{"compound": "sodium gallium bromide (NaGa4Br5)", "space_group": "Cmcm", "method": "r²SCAN+rVV10", "crystallographic density Dx [g/cm3]": 4.32, "energy above the lowest-energy combination of other phases [meV/atom]": 133, "cohesive energy [eV/atom]": 2.81}
{"compound": "cesium copper antimonide (Cs5CuSb2)", "space_group": "R-3m", "method": "DFT-r2SCAN", "crystallographic density Dx [g/cm3]": 4.51, "energy above the lowest-energy combination of other phases [meV/atom]": -4, "cohesive energy [eV/atom]": 2.04}
{"compound": "Be13C5N2", "space_group": "I-4m2", "method": "DFT-PBE", "crystallographic density Dx [g/cm3]": 2.50, "energy above the lowest-energy combination of other phases [meV/atom]": 48, "cohesive energy [eV/atom]": 5.31}
{"compound": "lithium molybdenum nitride (Li3Mo2N4)", "space_group": "Pmc2_1", "method": "DFT-r2SCAN", "crystallographic density Dx [g/cm3]": 5.36, "cohesive energy [eV/atom]": 4.65, "density of states at the Fermi level [per eV per atom]": 0.26}
{"compound": "β-Ag2Te", "measured": "density 8.405 g/cm³ (III, hessite, monoclinic, 298 K, natural mineral), cohesive energy 2.82 eV per atom (heats of formation)", "method": "r²SCAN+rVV10", "crystallographic density Dx [g/cm3]": 8.07, "cohesive energy [eV/atom]": 3.03}
{"compound": "UTe2I2", "space_group": "C2/m", "method": "r²SCAN+rVV10", "crystallographic density Dx [g/cm3]": 6.41, "energy above the lowest-energy combination of other phases [meV/atom]": 7, "cohesive energy [eV/atom]": 3.66}
{"compound": "K2SnTeO6", "space_group": "P-31c", "method": "r²SCAN+rVV10", "crystallographic density Dx [g/cm3]": 4.53, "cohesive energy [eV/atom]": 4.23}
{"compound": "Sc2Rh6B", "space_group": "Fm-3m", "method": "DFT-r2SCAN", "crystallographic density Dx [g/cm3]": 9.44, "energy above the lowest-energy combination of other phases [meV/atom]": -76, "cohesive energy [eV/atom]": 6.02, "density of states at the Fermi level [per eV per atom]": 0.59}
{"compound": "intermetallic KCaBi", "space_group": "P6_3/mmc", "method": "r²SCAN+rVV10", "crystallographic density Dx [g/cm3]": 4.82, "cohesive energy [eV/atom]": 2.72}
{"compound": "Cs4TeCl2", "space_group": "P4/mmm", "method": "r²SCAN+rVV10", "crystallographic density Dx [g/cm3]": 3.94, "energy above the lowest-energy combination of other phases [meV/atom]": 46, "cohesive energy [eV/atom]": 3.01}
{"compound": "titanium tantalum telluride (TiTaTe4)", "space_group": "P-31m", "method": "r²SCAN+rVV10", "crystallographic density Dx [g/cm3]": 7.47, "energy above the lowest-energy combination of other phases [meV/atom]": 20, "cohesive energy [eV/atom]": 4.49, "density of states at the Fermi level [per eV per atom]": 0.58}
{"compound": "copper chromium selenide (CuCrSe2)", "space_group": "R3m", "method": "DFT-r2SCAN", "crystallographic density Dx [g/cm3]": 6.10, "energy above the lowest-energy combination of other phases [meV/atom]": 87, "cohesive energy [eV/atom]": 3.64}
{"compound": "Sr3Fe2O5Cl2", "space_group": "I4/mmm", "method": "DFT-r2SCAN", "crystallographic density Dx [g/cm3]": 4.69, "cohesive energy [eV/atom]": 5.16}
{"compound": "potassium palladium selenide (K2Pd3Se4)", "space_group": "Fmmm", "system": "no spin", "method": "r²SCAN+rVV10", "crystallographic density Dx [g/cm3]": 5.27, "cohesive energy [eV/atom]": 3.66}
{"compound": "intermetallic TiNbMn2Co4", "space_group": "R-3m", "method": "DFT-r2SCAN", "crystallographic density Dx [g/cm3]": 7.82, "cohesive energy [eV/atom]": 4.86, "density of states at the Fermi level [per eV per atom]": 0.40}
{"compound": "strontium vanadium tungsten oxide (Sr2VWO6)", "space_group": "I4/m", "method": "r²SCAN+U", "crystallographic density Dx [g/cm3]": 6.82, "energy above the lowest-energy combination of other phases [meV/atom]": -19}